Calculated properties

At the LAK on r²SCAN geometries level, a Zn atom (bonded to 4 O; 3.31 Å from the defect) at an O vacancy with one H 4.0 Å away (charge -1; as H on metal; the missing O was bonded to 1 In, 1 Ga and 1 Zn; the metals nearest to the vacant site are Ga at 1.4 Å, In at 1.7 Å, Zn at 2.2 Å, Zn at 3.3 Å and In at 3.5 Å) in amorphous InGaZnO4 (a-InGaZnO4) (remark: such values missed their lab check; a learned potential made the glass; metals trap two of the electrons, and in HSE06 such forms are almost never as stable as charge +1) shows a ⁶⁷Zn quadrupole coupling constant (C_Q) of 17.4 MHz.
According to r2SCAN, interstitial N at the Σ11 (113)[1-10] symmetric tilt grain boundary in fluorite NiSi2 (0.72 nm² per solute atom) (remark: not checked against measurements; may depend strongly on the coverage; the cut leaves faces that lie above the crystal's plain ones) has a change in Griffith work of interfacial separation per solute atom (Rice-Wang, negative if embrittling), solute kept at the site where cleavage finds it of -0.43 eV and a change in the Griffith work of interfacial separation due to the solute (solute left at the site where cleavage finds it) of -0.10 J/m^2.
According to r2SCAN, InP (space group F-43m) doped with Sb to 1.2×10²¹ cm⁻³ (6.25% substitution of P) (periodic dopant array, charge state q = 0, cell fixed to the undoped r2SCAN+rVV10 lattice, no SOC) (remark: the same calculation in HSE06 missed its lab check) has a theoretical E_g(doped) − E_g(undoped), taken between host-like band edges of -0.051 eV.
According to r²SCAN+rVV10, the band of the Mo-O stretch of O bonded to Mo (one mode per cell) at the reacting site after the step O-H* + MoO2Cl2 → O-MoO2Cl* + HCl on hydroxylated (0001) face of La2O3 in the hexagonal phase with an areal density of 10.0 OH per nm² (1.2 nm² surface cell) (remark: not checked against measurements; one of several forms of this termination; the product may have lower forms) has an infrared intensity per cell for polarization perpendicular to the surface of 42 km/mol.
According to G0W0@ωB97X-D3(BJ)//ωB97X-D3(BJ), gaseous CuO2 (name: copper dioxide) (remark: not checked against measurements; a ground state's spin is unsure) has a BE of occupied level 13 (levels counted from the highest, degeneracies grouped) of 15.1 eV, a BE of occupied level 14 (levels counted from the highest, degeneracies grouped) of 15.5 eV, a BE of occupied level 15 (levels counted from the highest, degeneracies grouped) of 16.0 eV, a BE of occupied level 16 (levels counted from the highest, degeneracies grouped) of 27.8 eV and a BE of occupied level 17 (levels counted from the highest, degeneracies grouped) of 30.6 eV.
At the RPBE on r²SCAN geometries level, the recoil ejection of NH2 from the surface of AlN(0001) with NH2 on three in four of the top Al atoms and NH3 on the rest (center-of-mass impulse on NH2 along the outward normal, with its N atom 0.57 Å below the highest atom and 1 N-Al bond to the substrate, cell area 1.00 nm², T = 0 K) (remark: not checked against measurements) shows an unrelaxed removal energy of neutral NH2 (all atoms fixed) of 3.92 eV.
According to G₀W₀@r²SCAN + r²SCAN relaxation energies, molybdenum incorporated on the titanium sublattice in rhombohedral BaTiO3 (remark: less sure for a partly filled d or f shell; a charge may not be stable; the host's gap is unsure; not converged with the cell's size; not checked against measurements) has a (2+/+) level relative to the valence band maximum of 2.77 eV.
At the HISS level, an H interstitial in amorphous In-Ga-Sn-Zn-O with atomic ratio In:Ga:Sn:Zn = 2:1:1:2 (E_F at CBM, ½H2 as reference state, 145-atom structure no. 5) (remark: a learned potential made the glass; the activation energy is too high, to judge by measurements on In-Ga-Zn oxides) shows a combined formation (lowest) and long-range migration energy, E_f + E_b, in the +1 charge state of 0.38 eV.
According to r²SCAN+rVV10//rev-vdW-DF2, (CH3)3CNH2 on Ru(0001) at an initial Cp coverage of 1.9 nm⁻² (supercell area of 1.59 nm²) (remark: the same calculation in rev-vdW-DF2 missed its lab check on clean surfaces; the clean surface's cell may differ in width) has a change in adsorption energy relative to the clean surface (positive = weaker binding) of 0.43 eV.
According to r²SCAN ΔSCF, a nitrogen-vacancy complex (N_{Ge}–V_{Ge}) in diamond-cubic Ge [Fd-3m] (at the measured lattice, charge -1, atom: Ge with 1 N at 1.95 Å and 3 Ge at 2.47 to 2.53 Å, 2.0 Å from the defect) (remark: such values missed their lab check; the ground state's spin is unsure; one k-point can split like atoms by about 0.3 eV) has a ΔE_B(Ge 2p) relative to the perfect crystal of 0.27 eV, an initial-state component of the germanium 2p XPS chemical shift, referenced to the defect-free host of 0.13 eV and a final-state relaxation contribution to the Ge 2p BE shift from the perfect-lattice value of 0.14 eV.
According to LAK on r²SCAN geometries, a Ga atom (bonded to 4 O; 3.05 Å from the defect) at an O vacancy with one H 4.4 Å away (charge +1; as H on metal; the missing O was bonded to 1 In and 2 Ga; the metals nearest to the vacant site are Ga at 2.1 Å, Ga at 2.5 Å, In at 2.7 Å, In at 3.1 Å and Ga at 3.2 Å) in amorphous indium gallium oxide with an atomic In:Ga ratio of 2:1 (remark: such values missed their lab check; a learned potential made the glass) has a quadrupole interaction constant C_Q of the ⁷¹Ga nucleus of -7.6 MHz.
At the r²SCAN+rVV10 level, the ligand transfer F* + TiCl4 → Cl* + TiFCl3, which hands Cl to the added Zn atom (originally bonded to 5 F) on ZnF2(110) with one added ZnF2 unit (1.65 nm² cell) (remark: not checked against measurements) shows an energy of the most stable bound state found, relative to the separated reactants of -1.93 eV.
At the RPBE//rev-vdW-DF2 level, the decomposition step of surface-bound cyclic C(O)CCH2CH2CHCCH2CH2 to cyclic C(O)CCHCH2CHCCH2CH2 plus adsorbed H on Pt(111) (remark: not checked against measurements) shows a reaction energy at infinite separation of the adsorbed species of -0.36 eV.
According to HSE06 on r²SCAN geometries, an O atom (neighbours Ga at 1.85 Å (which has 4 O), Ga at 1.86 Å (5 O), In at 2.20 Å (4 O); 3.64 Å from the defect) at an O vacancy holding one H (charge 0; as H on metal; the missing O was bonded to 1 In and 3 Ga; nearest metals Ga at 1.4 Å, Ga at 2.2 Å, In at 2.3 Å, Ga at 2.7 Å and Ga at 3.3 Å) in amorphous indium gallium oxide with an atomic In:Ga ratio of 1:2 (remark: a learned potential made the glass; it may ionize in a larger cell; this form is never the stable one in HSE06) has a local s spin magnetization inside the PAW sphere of 0.009 electrons and a l = 1 projected spin population in the atom's PAW augmentation sphere of 0.033 electrons.
According to LDA, HfO2 (polar orthorhombic Pca2₁) doped with Gd on 6.25% of the cation sublattice and charge-balanced by vacancies on 1.56% of O sites (Hf30Gd2O63 SQS (one configuration), (001) film strained biaxially by +3%, collective polarization reversal, anions crossing the cation planes, Pbcm-mediated) (remark: not checked against measurements) has an activation barrier for ferroelectric switching of 153.0 meV per formula unit, a ΔE(reversed − initial), same dopant site occupancy of 4.6 meV per formula unit and a half of the polarisation reversal 2P_s along the c-axis of 69.3 μC/cm2.
At the HSE06 on r²SCAN geometries level, an H atom (neighbours In at 1.83 Å (which has 4 O); nearest O at 2.65 and 2.69 Å) at two interstitial H from a split H2 (charge 0; as one H on metal and a hydroxyl; the metals nearest to either H are In at 1.8 Å, Zn at 2.3 Å, Zn at 2.4 Å, In at 2.8 Å and In at 2.8 Å) in amorphous indium zinc oxide with an atomic In:Zn ratio of 5:1 (remark: such values missed their lab check, which had only other elements; a learned potential made the glass) shows a ²H quadrupole coupling constant C_Q of 0.045 MHz and a η (EFG) of 0.10.
According to r²SCAN+rVV10 + harmonic transition-state theory on rescaled r²SCAN geometries and vibrations, interstitial phosphorus (P_{i}) diffusion in cubic Ni3Al [Pm-3m] (path through substitutional P formed by Ni kick-out, PH3/H2 atmosphere with 1 bar of each gas, ideal dilute behaviour assumed, compound formation excluded) (remark: not checked against measurements; run without spin, though r2SCAN would give the crystal moments) has a log10 permeability in atoms/(m·s) at 100 °C of -3.9 and a log10 permeability in atoms/(m·s) at 400 °C of 8.1.
At the PBEsol at r²SCAN's lattice level, a carbon–vacancy defect pair (C_{O}–V_{O}) in HfZrO4 [Pc] (polar orthorhombic phase, alternating Hf and Zr (001) planes, +2 charge state, 3-fold coordinated O site, C1 symmetry) shows a length of the defect's C-O bond of 1.537 Å.
At the r2SCAN level, a nitrogen antisite on the oxygen site in sinoite (Si2N2O) (charge +1, Cs symmetry, atom: the defect's N, with 2 Si as neighbours) shows an ω_E (stiffest axis, all other atoms clamped) of 923 cm^-1, an Einstein wavenumber along the intermediate principal axis (all other atoms fixed) of 342 cm^-1 and a single-atom vibrational frequency in the softest direction with all other atoms frozen of 303 cm^-1.
At the r²SCAN+rVV10 with HSE06 band edges level, the carbon interstitial in galena (PbS) (remark: a lower state may be missing; spin-orbit coupling matters here, and is left out; this method missed its lab check) shows a (+/0) level relative to the valence band maximum of 0.25 eV, a donor ionization energy (+/0) of 0.55 eV, an acceptor ionization energy (0/-) of 0.68 eV and a (0/-) level's depth below the conduction band minimum of 0.13 eV.
According to r²SCAN+rVV10//rev-vdW-DF2, the reaction cyclo[CH2CHCHCHCHCH]* → C6H6* + H* on Ir(100) (remark: the same calculation in rev-vdW-DF2 missed its lab check) has a transition-state energy relative to the adsorbed reactant of 0.56 eV.
At the LAK on r²SCAN geometries level, an O atom (bonded to 3 In and 1 Zn; 2.76 Å from the defect) at an O vacancy holding one H (charge -1; as H on metal; the missing O was bonded to 2 In and 2 Zn; nearest metals Zn at 1.7 Å, Zn at 2.0 Å, In at 2.3 Å, In at 2.4 Å and Ga at 3.5 Å) in amorphous In-Ga-Zn-O (In:Ga:Zn = 5:1:3) (remark: such values missed their lab check; a learned potential made the glass; it may ionize in a larger cell; metals trap two of the electrons, and in HSE06 such forms are almost never as stable as charge +1) shows a C_Q (e²qQ/h) of ¹⁷O of 5.17 MHz.
At the r2SCAN level, InGaZnO4 (space group R3m) doped with 1.4×10²¹ cm⁻³ Re on 11.1% of the Zn sites (crystal with Ga and Zn in separate layers, periodic array of neutral dopants, at the undoped r2SCAN lattice, site symmetry 1) (remark: not checked against measurements; the cell's shape limits the site symmetry; another form is close in energy, and other methods may prefer it) shows a mean Re nearest-neighbour bond length of 2.090 Å, a distance from Re to its closest neighboring atom of 2.012 Å, a length of the longest bond between rhenium and its nearest neighbours of 2.268 Å, a shift of Re away from its nominal lattice site of 0.32 Å and an average first-nearest-neighbor (1NN) distance at the host site prior to substitution of 1.987 Å.
At the optB88-vdW//rev-vdW-DF2 level, AlCpI2 adsorbed on Al-terminated D023-ZrAl3(110) (remark: the same calculation in rev-vdW-DF2 missed its lab check on binding energies; some starts fell apart, so it may be short-lived) shows an adsorption Gibbs free energy ΔG_ads(T, p) at T = 200 °C and p = 10 Pa, harmonic approximation of -1.09 eV, an adsorption Gibbs free energy ΔG_ads(T, p) at T = 300 °C and p = 10 Pa, harmonic approximation of -0.81 eV and an adsorption Gibbs free energy ΔG_ads(T, p) at T = 400 °C and p = 10 Pa, harmonic approximation of -0.54 eV.
At the r²SCAN+rVV10 level, rock salt ZnS with Mg on 25% of the cation sites (stress-free, one quasi-random Zn36Mg12S48 cell) (remark: not checked against measurements) shows a cell length a of 5.085 Å.
At the ωB97M-V//ωB97X-D3(BJ) level, the gas-phase dissociation PtHMe(cod)⁻ → PtH(cod)⁻ (rearranged) + CH3 (cod: 1,5-cyclooctadiene) (remark: not checked against measurements; the ion is at best metastable; a dipole-bound anion wouldn't show in this basis) shows a ΔE_diss(0 K) of 1.87 eV.
At the RPBE//r²SCAN+rVV10 level, the etch step Cl2(g) → Cl (on 1 Hf and 1 O) + Cl (on 2 Hf), with the surface's Hf-O formed, and Hf-O parted (Cl2 breaking its Cl-Cl bond) on adsorbate-free m-HfO2(001) (1.06 nm² supercell) (remark: not checked against measurements; a barrierless path may exist; a higher saddle may lie on the way; the saddle covers only a later part of the step; the saddle covers only part of the step; the saddle may be that of another motion; the surface is metastable, as it has a lower form) shows a reverse barrier of 0.20 eV.
According to HISS, the hydrogen interstitial in 2H-MoS2 [P6_3/mmc] (total spin moment of 0 μB in the +1 charge state and 1 μB in the 0 charge state) (remark: one vibration describes it poorly; such values missed their lab check) has a Huang–Rhys factor on the q = +1 potential energy surface, starting from the q = 0 structure of 12, an effective harmonic phonon energy of the q = +1 potential energy curve in the +1/0 configuration coordinate diagram of 65 meV, a Huang–Rhys factor on the q = 0 potential energy surface, starting from the q = +1 structure of 3.8 and an effective harmonic phonon energy of the q = 0 potential energy curve in the +1/0 configuration coordinate diagram of 59 meV.
At the r²SCAN on HSE06 geometries level, rhodium incorporated on the zirconium sublattice in monoclinic ZrO2 (charge +1, spin 1, about C1 symmetry, nucleus: Zr with 7 O at 2.03 to 2.32 Å, 3.45 Å from the atom with the most spin) (remark: hardly checked against measurements for such a metal; the isotropic part is numerically unsure by about 3 MHz; the isotropic part lacks core polarization; in a test radical the isotropic part was over 25% off the all-electron value) shows an isotropic hyperfine parameter a for zirconium-91 of -4.16 MHz.
At the r2SCAN level, Hf migration by the interstitial mechanism in CaF2 [Fm-3m] (path: the lowest for long-range travel, charge +2) (remark: a rival form or path lies close; not checked against measurements) shows a volume of migration, defined as +∂E_m/∂p of 11.2 Å3.
According to r2SCAN, interstitially incorporated V in amorphous Ta2N (inserted into the largest voids, then relaxed, average over sites) (remark: not checked against measurements; a learned potential made the glass; the glass settled further at some sites) has an E_sol (ref. bulk V) of -0.36 eV.
At the r2SCAN level, zinc blende Al0.67Sc0.33N with C on 4.17% of the anion sites and O on 4.17% of the anion sites (stress-free, one quasi-random Al32Sc16C2N44O2 cell) (remark: not checked against measurements) shows a cell length a of 4.544 Å.